Computed values

Crystal, Space group, Case, Theory, Remark, E_surf [J m-2]
tetragonal CoIr(001) surface, I41/amd, 9.3 Å film, HISS, doubtful: it includes the strain energy of another functional's geometry, 2.66
hexagonal GaLaPd2(10-10) surface, P63/mmc, 3.8 Å film, r²SCAN, -, 1.42